Compound; Space group; System; Method; Remark; E_f [eV/atom]
HgPbMg2Se4; P3m1; 1 + 1 superlattice; DFT-PBE; doubtful: it includes the strain energy of another functional's geometry; -0.75
SnPdCu2; #31; -; PET-OMat-S (machine-learned potential); -; -0.21